Computed values

Calculations on Sn-site Al (Al_Sn) in Mg3ZnSn2O8 [R-3m] (1 of 4 replaced) with GGA-PBEsol yield a net spin moment of the cell of 0.998 μB and a largest spin moment on one atom of 0.111 μB.

With PBE0, we obtain for Se-site Br (Br_Se) (site 2 of 3) in HfSnSSe3 [P3m1] (16.7% Br doping) (remark: doubtful) a net spin moment of the cell of 0.500 μB and a largest spin moment on one atom of 0.197 μB.

With rVV10, we obtain for C substituting for N in Ge3N4 [I-43d] (1 in 16) a net spin moment of the cell of 0.999 μB and a largest spin moment on one atom of 0.373 μB.

With vdW-DF-cx, we obtain for neutral antisite Sr on the Hf sublattice (Sr_Hf) in BaSrHfTiO6 [F-43m] (cell size N_atoms = 40) (remark: doubtful: a missing or small moment may come from starting with too little spin, or none) a net spin moment of the cell of 0.000 μB and a largest spin moment on one atom of 0.000 μB.

With GGA-PBEsol, we obtain for neutral H in an interstitial position (H_i) in AlN (cell size N_atoms = 48) a net spin moment of the cell of 0.999 μB and a largest spin moment on one atom of 0.260 μB.

Calculations on a neutral Si vacancy in Ge3Si [P3m1] (36-atom cell) with HSE06 yield a net spin moment of the cell of 0.000 μB and a largest spin moment on one atom of 0.000 μB.

Calculations on Ga-site Ti (Ti_Ga) in Ag2InGaTe4 [I-4] (1 of 5 replaced) with GGA-PBEsol (remark: doubtful: the moment doesn't fit the electron count, so bands are partly filled on this k-mesh) yield a net spin moment of the cell of 0.750 μB and a largest spin moment on one atom of 0.576 μB.

With GGA-PBE, we obtain for Ta-site Hf (Hf_Ta) in CrTaO4 [Cmmm] (1 of 4 replaced) a net spin moment of the cell of 11 μB and a largest spin moment on one atom of 2.643 μB.